Calculated properties

At the SCAN+rVV10 level, In$_{5}$Sc$_{3}$ in Cmmm shows a DOS near E$_{F}$ (about ±0.4 eV) of 0.576 states/eV per atom. According to DFT (PBEsol), SnCo$_{4}$Sc$_{5}$ in P4/mmm has a cell volume per atom of 16.0 Å³ per atom.